Computed values

regular Ge-Ge bond near the interface of GeO₂ on Ge(001) after nitridation of the GeO₂, with 2 F atoms added, 1.1 angstroms inside the germanium from interface 2; HSE06 (remark: one site in one model; shallow levels aren't counted); q for all EF within the Ge band gap 0.00 e